At the DFT (PBE) level, a sheet of Ga6TeS5 (remark: doubtful: the cell and its end members may not have kept one structure) shows an E_mix (reference: GaS and GaTe sheets of the same type) of 13.30 meV per atom.
At the CHGNet 0.3.0 (machine-learned potential) level, a sheet of ordered GaTe₀.₅S₀.₅ shows an E_mix (reference: GaS and GaTe sheets of the same type) of 18.19 meV per atom.